the dissociation of adsorbed HI into adsorbed H and I on Si-terminated tetragonal MoSi₂(112) was studied in RPBE//rev-vdW-DF2 (remark: not checked against measurements), where its reaction energy with each species adsorbed separately equals -1.82 eV.
Within optB88-vdW//rev-vdW-DF2, the reaction Ta((CH3)3CN)(N(CH3)2)2* → Ta(N(CH3)2)2* + (CH3)3CN* on Si-terminated TaSi2(10-12) (remark: this method puts whole depositions too far uphill) is found to have a reaction energy with each species adsorbed separately of -0.15 eV.
Within rev-vdW-DF2//r2SCAN+rVV10, the reaction O-H* + HfCl4 → O-HfCl3* + HCl at a full inhibitor layer of butanethiol (bound by BuSH + OH* → C4H9S* + H2O; 3.1 per nm²), less one molecule per cell, on non-crystalline Ta₂O₅ with 4.7 surface OH groups per square nanometer (1.27 nm² periodic slab model) (remark: not checked against measurements; one patch of a glass that a learned potential made; the separated products may be too high; the slab has a lower form) is found to have a reaction energy from the separated reactants to the separated products of -0.62 eV.
the reaction Ru(acac)2(CO)* → Ru(acac)2* + CO* on Ru(10-15) (acac: acetylacetonate) was studied in rev-vdW-DF2 (remark: this method puts whole depositions too far uphill), where its reaction energy with each species adsorbed separately equals -0.46 eV.
The reaction Mo(CO)6 → Mo(CO)5* + CO on 4H-SiC(0001) surface with each outermost Si atom capped by a single H (0.98 nm² periodic slab model) was studied in HSE06-D3(BJ)//r2SCAN+rVV10 (remark: not checked against measurements; on the hexagonally stacked one of this polytype's two terraces), where its reaction energy before product desorption, relative to the separated reactants equals 0.43 eV, its reaction energy from the separated reactants to the separated products equals 0.62 eV and its E_des of the gaseous product equals 0.19 eV.
the reaction cyclo[CCHCHCHCH]* → CHCHCHCHC* on Ni(111) was studied in r2SCAN+rVV10//rev-vdW-DF2 (remark: not checked against measurements), where its reaction energy with each species adsorbed separately equals -0.37 eV.
Within optB88-vdW//rev-vdW-DF2, the reaction cyclo[CH2CH2CH2CHCH]* → cyclo[CH2CH2CHCHCH]* + H* on Si-terminated TiSi(210) (axes b < c < a) (remark: not checked against measurements) is found to have a reaction energy with each species adsorbed separately of 0.50 eV.
Within RPBE//rev-vdW-DF2, the reaction SiHN(CH3)2* → N(CH3)2* + SiH* on Si-terminated NiSi2(111) (remark: not checked against measurements) is found to have a reaction energy with each species adsorbed separately of -0.12 eV.
the reaction SiN* → N* + Si* on Rh(211) was studied in optB88-vdW//rev-vdW-DF2 (remark: not checked against measurements), where its reaction energy with each species adsorbed separately equals -0.56 eV.
The reaction MoO2Cl2 → MoOCl2* + O* at a full inhibitor layer of CF3COOH (bound by CF3COOH → C2OF3* + O* + ½ H2; 3.9 per nm²) on bare Mo(110) (1.54 nm² cell) was studied in rev-vdW-DF2//r2SCAN+rVV10 (remark: not checked against measurements), where its reaction energy before product desorption, relative to the separated reactants equals -1.18 eV.
Within r2SCAN+rVV10//rev-vdW-DF2, SiH₃CH₃_ad → SiH₂CH₃_ad + H_ad on IrSi (011) (Si-terminated, axes b < a < c) (remark: not checked against measurements) is found to have a reaction energy with each species adsorbed separately of -1.88 eV.
The reaction CH3S* → CH3* + S* at a full inhibitor layer of methanethiol (bound by MeSH → CH3S* + ½ H2; 8.1 per nm²) on bare tungsten(110) (1.48 nm² periodic slab model) was studied in rev-vdW-DF2//r2SCAN+rVV10 (remark: r2SCAN+rVV10 missed its lab check on layers' densities and losses; other bonds change too; the products may lie far above their lowest places), where its reaction energy with products adsorbed equals 0.19 eV.
cyclopentadiene dehydrogenation (CpH* → (Cp)* + H*) on Si-terminated CoSi₂(111) was studied in rev-vdW-DF2 (remark: not checked against measurements), where its reaction energy with each species adsorbed separately equals 0.12 eV.
Within rev-vdW-DF2//r2SCAN+rVV10, the reaction SiH3* → SiH2* + H* (decomposition of an adsorbed fragment; the group's H moves to a surface Si atom that is bonded to its site, and its Si atom bonds to a surface Si atom that is bonded to its site) at neighbouring atoms of two dimers in one row (Si-SiH3 and Si-H) on Si(001) 2×1 surface without co-adsorbates (2.36 nm² simulation cell) (remark: not checked against measurements; a state with two lone dangling bonds may have a lower, spin-polarized form) is found to have a reaction energy (ΔE_rxn) of -0.12 eV.
The ligand transfer F* + HCl → Cl* + HF, which hands Cl to a top Hf atom (originally bonded to 5 F and 3 O) on fluorinated monoclinic HfO2(-111), with 18.3 F per nm² (1.31 nm² cell) was studied in r2SCAN+rVV10 (remark: not checked against measurements; the ligand ends on another atom; the starting site has a lower form; the surface is metastable, as it has a lower form), where its reaction energy from the separated reactants to the separated products equals 0.46 eV.
The reaction Ge-H* + SiMe3(NMe2) → Ge-SiMe3* + HNMe2 (SiMe3(NMe2) = (dimethylamino)trimethylsilane) on H/Si₀.₅Ge₀.₅(100)-(2×1) (two H per dimer, one on each atom) (1.22 nm² periodic slab model) was studied in r2SCAN+rVV10 (remark: not checked against measurements; one random arrangement of the alloy), where its reaction energy before product desorption, relative to the separated reactants equals -0.39 eV, its reaction energy from the separated reactants to the separated products equals -0.07 eV and its E_des of the gaseous product equals 0.31 eV.
Within r2SCAN+rVV10//rev-vdW-DF2, the elementary step TiH(NH₂)F* → Ti(NH₂)F* + H* at the N/Ti-terminated (100) surface of TiN (remark: this method puts whole depositions too far uphill) is found to have a reaction energy with each species adsorbed separately of 0.73 eV.
the bond scission of adsorbed CHOH that gives CH* and OH* on the Al-terminated (110) surface of Al₃Ta was studied in RPBE//rev-vdW-DF2 (remark: not checked against measurements), where its reaction energy with each species adsorbed separately equals -1.81 eV.
The reaction [C2H3O2]* + Ru(EtCp)(NC4H4) → EtCp* + [C2H3O2]Ru(NC4H4) (Ru(EtCp)(NC4H4) = (ethylcyclopentadienyl)(pyrrolyl)ruthenium) at a full inhibitor layer of acetic acid (bound by AcOH + OH* → C2H3O2* + H2O; 3.4 per nm²) on non-crystalline SiO₂ with 4.1 surface OH groups per square nanometer (1.45 nm² periodic slab model) was studied in HSE06-D3(BJ)//r2SCAN+rVV10 (remark: not checked against measurements; one patch of a glass that a learned potential made; the slab has a lower form), where its reaction energy from the separated reactants to the separated products equals 2.68 eV.
the elementary step SiH₃I* → SiH₂I* + H* at the Co/Si-terminated (100) surface of CoSi was studied in r2SCAN+rVV10//rev-vdW-DF2 (remark: not checked against measurements; the slab's lower magnetic state isn't used), where its reaction energy with each species adsorbed separately equals -0.35 eV.
SiI₃CH₃* decomposition to SiI₂CH₃* + I* on the Si termination of C49-TiSi₂(021) in the a < c < b cell setting was studied in r2SCAN+rVV10//rev-vdW-DF2 (remark: not checked against measurements), where its reaction energy with each species adsorbed separately equals -1.63 eV.
Within RPBE//rev-vdW-DF2, the reaction Al(CH3CH(CH2)CH3)2(hfac)* → Al(CH3CH(CH2)CH3)2* + hfac* on Al-terminated θ-CuAl2(001) (hfac: hexafluoroacetylacetonate) (remark: this method puts whole depositions too far uphill; the surface itself rearranges) is found to have a reaction energy with each species adsorbed separately of 0.04 eV.
The reaction Si-Si + HCl → Si-Cl + H-Si of one molecule with one Si-Si bond in a-SiC:H (42 at.% H, Si₄₀C₄₄H₆₀) (one 2.4 Å bond screened for low saddle-point energy, nearest neighbours 3 C plus 1 Si for the attacked Si and 3 C plus 1 Si for the leaving Si, whose remaining bonds lie 96°, 101° and 118° from this one) was studied in r2SCAN on r2SCAN+rVV10 geometries (remark: the same calculation in r2SCAN+rVV10 missed its lab check on reaction energies; the glass is a bond-switching model; other bonds change too), where its reaction energy ΔE referenced to the isolated molecule and the bare glass, negative if favorable equals -0.07 eV.
Within RPBE//r2SCAN+rVV10, the reaction O-H* + HfCl4 → O-HfCl3* + HCl (first ligand exchange) on hydroxylated bixbyite In₂O₃(111) with 3.4 bridging OH/nm² (1.78 nm² simulation cell) (remark: not checked against measurements; other bonds change too) is found to have a reaction energy from separated reactants to separated products of 0.35 eV, a reaction energy ΔE, separated reactants → adsorbed products (before desorption) of 0.53 eV and a desorption energy of the gas-phase product of -0.18 eV.